Computed values

Crystal; System; Functional; Remark; Result
amorphous In-Ga-Zn oxide (In:Ga:Zn = 1:4:1); "Ga atom (bonded to 4 O; 3.17 Å from the defect) at interstitial H (charge +1; as a hydroxyl; nearest metals Zn at 2.4 Å, Ga at 2.5 Å, Ga at 2.5 Å, In at 2.7 Å and In at 2.8 Å)"; HSE06 on r2SCAN geometries; "such values missed their lab check; a learned potential made the glass"; quadrupole interaction constant C_Q of the ⁷¹Ga nucleus 11.1 MHz
non-crystalline Ga-Zn oxide of metal composition Ga:Zn = 5:1; "Ga atom (with a share of the trapped electrons; neighbours O at 1.92, 1.98 and 2.09 Å; nearest metal Zn at 2.47 Å; 3.84 Å from the defect) at interstitial H (charge -1; as a hydroxyl; nearest metals Ga at 2.5 Å, Zn at 2.6 Å, Ga at 2.7 Å, Zn at 2.8 Å and Ga at 3.0 Å)"; r²SCAN; "such values missed their lab check; a learned potential made the glass; metals trap two of the electrons"; "quadrupole interaction constant C_Q of the ⁷¹Ga nucleus -33.8 MHz; quadrupole asymmetry parameter η 0.67"
amorphous mixed oxide of indium, gallium and zinc in the atomic proportions 2:3:1; "Ga atom (bonded to 5 O; 3.68 Å from the defect) at an O vacancy holding one H (charge -1; as H on metal; the missing O was bonded to 2 In, 1 Ga and 1 Zn; nearest metals In at 2.1 Å, Zn at 2.1 Å, Ga at 2.3 Å, In at 2.9 Å and Ga at 3.4 Å)"; HSE06 on r2SCAN geometries; "such values missed their lab check; a learned potential made the glass; it may ionize in a larger cell; metals trap two of the electrons, and in HSE06 such forms are almost never as stable as charge +1"; quadrupole interaction constant C_Q of the ⁷¹Ga nucleus -22.1 MHz
amorphous Ga-Zn oxide (Ga:Zn = 1:1); "Ga atom (bonded to 6 O; to 5 O without the defect; 3.26 Å from the defect) at an O vacancy (charge +2; the missing O was bonded to 2 Ga and 1 Zn; nearest metals Zn at 1.6 Å, Ga at 2.2 Å, Ga at 2.6 Å, Zn at 3.2 Å and Ga at 3.3 Å)"; HSE06 on r2SCAN geometries; "such values missed their lab check; a learned potential made the glass; includes a lasting rearrangement of the glass"; quadrupole interaction constant C_Q of the ⁷¹Ga nucleus 21.4 MHz
non-crystalline Ga-Zn oxide of metal composition Ga:Zn = 2:1; "Ga atom (bonded to 4 O; 3.04 Å from the defect) at interstitial H (charge -1; as H on metal; nearest metals Ga at 1.6 Å, Zn at 1.9 Å, Ga at 3.0 Å, Ga at 3.3 Å and Ga at 3.6 Å)"; LAK on r2SCAN geometries; "such values missed their lab check; a learned potential made the glass; usually not the lowest form at this charge; includes a lasting rearrangement of the glass"; quadrupole interaction constant C_Q of the ⁷¹Ga nucleus -12.6 MHz
amorphous In-Ga oxide (In:Ga = 1:5); "Ga atom (bonded to 6 O; 3.71 Å from the defect) at an O vacancy holding one H (charge -1; as H on metal; the missing O was bonded to 1 In and 2 Ga; nearest metals Ga at 1.7 Å, In at 1.9 Å, Ga at 2.1 Å, Ga at 3.1 Å and Ga at 3.6 Å)"; r²SCAN; "such values missed their lab check; a learned potential made the glass; metals trap two of the electrons, and in HSE06 such forms are almost never as stable as charge +1"; "quadrupole interaction constant C_Q of the ⁷¹Ga nucleus -12.5 MHz; quadrupole asymmetry parameter η 0.87"
amorphous Ga₂O₃; "Ga atom (bonded to 4 O; 2.76 Å from the defect) at interstitial H (charge -1; as H on metal; nearest metals Ga at 1.6 Å, Ga at 1.8 Å, Ga at 2.8 Å, Ga at 2.9 Å and Ga at 3.0 Å)"; LAK on r2SCAN geometries; "such values missed their lab check; a learned potential made the glass; usually not the lowest form at this charge"; quadrupole interaction constant C_Q of the ⁷¹Ga nucleus -23.8 MHz
non-crystalline In-Ga oxide of metal composition In:Ga = 1:2; "Ga atom (bonded to 5 O; to 4 O without the defect; 3.01 Å from the defect) at an O vacancy holding two H (charge 0; as two H on metals; the missing O was bonded to 3 Ga; nearest metals Ga at 1.9 Å, Ga at 2.3 Å, Ga at 2.7 Å, Ga at 3.0 Å and Ga at 3.3 Å)"; HSE06 on r2SCAN geometries; "such values missed their lab check; a learned potential made the glass; includes a lasting rearrangement of the glass"; quadrupole interaction constant C_Q of the ⁷¹Ga nucleus 32.0 MHz
amorphous mixed oxide of indium, gallium and zinc in the atomic proportions 1:3:6; Ga atom (bonded to 5 O at 1.85 to 2.04 Å), pristine, quenched model 8; r²SCAN; "such values missed their lab check; a learned potential made the glass"; "quadrupole interaction constant C_Q of the ⁷¹Ga nucleus -18.7 MHz; quadrupole asymmetry parameter η 0.32"
amorphous InGaZnO4 (cooled at 270 K/ps); "Ga atom (bonded to 4 O; 3.42 Å from the defect) at an O vacancy with one H 2.1 Å away (charge -1; as H on metal; the missing O was bonded to 1 Ga and 3 Zn; the metals nearest to the vacant site are Ga at 1.7 Å, Zn at 1.8 Å, Zn at 2.0 Å, Zn at 2.6 Å and Zn at 2.7 Å)"; r²SCAN; "such values missed their lab check; a learned potential made the glass; it may ionize in a larger cell; metals trap two of the electrons, and in HSE06 such forms are almost never as stable as charge +1; includes a lasting rearrangement of the glass"; "quadrupole interaction constant C_Q of the ⁷¹Ga nucleus 20.5 MHz; quadrupole asymmetry parameter η 0.54"
amorphous In-Ga oxide (In:Ga = 3:1); Ga atom (bonded to 5 O at 1.86 to 2.04 Å), defect-free, quenched sample 5; HSE06 on r2SCAN geometries; "such values missed their lab check; a learned potential made the glass"; quadrupole interaction constant C_Q of the ⁷¹Ga nucleus 8.1 MHz
non-crystalline In-Ga oxide of metal composition In:Ga = 1:1; "Ga atom (neighbours O at 1.85, 1.86, 1.86, 2.04 and 2.15 Å; nearest metal Ga at 2.94 Å; 2.53 Å from the defect) at interstitial H (charge +1; as a hydroxyl; nearest metals Ga at 2.5 Å, In at 2.6 Å, In at 2.9 Å, Ga at 3.1 Å and Ga at 3.2 Å)"; HSE06 on r2SCAN geometries; "such values missed their lab check; a learned potential made the glass"; "quadrupole interaction constant C_Q of the ⁷¹Ga nucleus 24.3 MHz; quadrupole asymmetry parameter η 0.74"
amorphous Ga-Zn oxide (Ga:Zn = 1:2); Ga atom (bonded to 5 O at 1.84 to 2.14 Å), defect-free, quenched sample 5; HSE06 on r2SCAN geometries; "such values missed their lab check; a learned potential made the glass"; quadrupole interaction constant C_Q of the ⁷¹Ga nucleus -24.5 MHz
amorphous mixed oxide of indium, gallium and zinc in the atomic proportions 3:1:1; "Ga atom (bonded to 4 O; 3.73 Å from the defect) at interstitial H (charge +1; as a hydroxyl; nearest metals In at 2.5 Å, Ga at 2.6 Å, In at 2.7 Å, In at 2.7 Å and In at 2.7 Å)"; r²SCAN; "such values missed their lab check; a learned potential made the glass"; "quadrupole interaction constant C_Q of the ⁷¹Ga nucleus 12.7 MHz; quadrupole asymmetry parameter η 0.65"